Calculated properties

Compound; Symmetry; Functional; Remark; Heat of formation [eV/atom]
Pt2SSe5Sn; No. 156; DFT-HSE06; doubtful: it includes the strain energy of another functional's geometry; -0.4
Ag3InSr2; No. 8; DFT-PBEsol; -; -0.3
ZrSn2S4Se2; Cm; rVV10; -; -0.8
InSSc3; No. 221; DFT-HSE06; doubtful: it includes the strain energy of another functional's geometry; -1.0
AgLiPd2Ti2; No. 38; DFT-r2SCAN; -; -0.3
AuNi5Sn2; No. 139; MS0; doubtful: it includes the strain energy of another functional's geometry; -0.1
Mg2N2OSSc2; No. 139; OFR2; -; -1.9
Ag2Cu2Te4Ti; No. 121; MACE-MPA-0 (machine-learned potential); -; -0.3
GeHfPd; No. 186; optB86b-vdW; -; -0.8
CN4Ta2V3; No. 156; DFT-PBEsol; -; -1.1
MgAgInSn; P3m1; DFT-PBEsol; -; 0.0
Cs4H4S2SeTe; No. 8; DFT (LDA); -; -0.8
CuTi4; No. 87; DFT-r2SCAN; -; 0.0
Au2BaMg2; No. 139; PET-MAD-S 1.6 (machine-learned potential); -; -0.7
AgLaMg2; No. 216; MS0; -; -0.2
SrCaCdS3; C2/c; rev-vdW-DF2; doubtful: it includes the strain energy of another functional's geometry; -1.7